Simulation summary

Crystal; Symmetry; Case; Method; Remark; Result
Y₂AuIr; Fm3̄m; -; r2SCAN; -; "C44 38.47 GPa; Poisson's ratio νH in the Hill approximation 0.351; longitudinal acoustic velocity (polycrystalline average) 3.903 km/s; transverse elastic wave velocity in the polycrystal 1.871 km/s; Debye temperature from elastic constants 225.6 K"
Cu2HgSnS3Se; Cm; -; PET-OMAD-S (machine-learned potential); -; bulk modulus 68 GPa
ZrNbF₆; Fm3̄m; -; r2SCAN+SOC; doubtful: a missing or small moment may come from starting with too little spin, or none; calculated band gap Eg 0.0 eV
GaS₂; P1̄; -; DSH; -; calculated band gap Eg 2.7 eV
In3GaPAs3; Cm; -; r2SCAN; doubtful: it includes the strain energy of another functional's geometry; formation enthalpy -0.4 eV/atom
Ti₅Fe₄Ir; P4/mmm; -; r2SCAN; doubtful; V/N 14 A^3/atom
Cs₃O₄F; I4/mmm; at 8 GPa; PBEsol; -; electronic density of states near the Fermi level (within about 0.2 eV) 0.923 states/eV per atom
MnInAsSe; R3m; -; r2SCAN; not the ground state; V/N 27 A^3/atom
Sc₂TiInO₆; R3; at 4 GPa; PBEsol; -; "electronic density of states near the Fermi level (within about 0.2 eV) 0.411 states/eV per atom; spin polarisation near the Fermi level 74.56 %; largest local magnetic moment (spin contribution) 0.646 Bohr magnetons"
Al₃IrO; R3̄c; -; r2SCAN; -; electronic density of states near the Fermi level (within about 0.2 eV) 0.266 states/eV per atom
Na₄TeO₅; I4; +0.5% biaxial strain in the (110) plane; r2SCAN; -; "strain-induced change in total energy 0.225 meV per atom; mean in-plane stress σ∥ (positive = tensile) 0.554 GPa"
SrCrO₂; P4/mmm; +1% biaxial strain in the (100) plane; SevenNet-l3i5 (machine-learned potential); -; V/N 15 A^3/atom